Computed values

Formula & System & Theory & Remark & Onset energy of the oxygen K-edge NEXAFS spectrum at the 0.25 Mb level [eV] & Centre of gravity of the oxygen K-edge X-ray absorption spectrum over 528–548 eV [eV] & Photon energy of the 1st of 4 absorption maxima at the oxygen K edge [eV] & Energy of the 2nd of 4 maxima in the oxygen K-edge X-ray absorption spectrum [eV] & hν at O K-edge XAS peak 3 of 4 [eV] & 4th peak energy in O K-XANES (of 4 peaks) [eV] \\
\hline
amorphous InGaZnO4 & O atom (neighbours Ga at 1.82 Å (which has 4 O), Ga at 1.84 Å (4 O), Zn at 2.05 Å (6 O); 2.88 Å from the defect) at an O vacancy (charge 0; the missing O was bonded to 2 Ga and 1 Zn; nearest metals Ga at 1.1 Å, Zn at 2.1 Å, Ga at 2.8 Å, Ga at 3.0 Å and Ga at 3.2 Å), 1 eV broadening, energy scale calibrated to ZnO's measured peak & r2SCAN with a full core hole & such values missed their lab check; a learned potential made the glass & 532.28 & 538.73 & 533.8 & 535.7 & 537.0 & 540.5 \\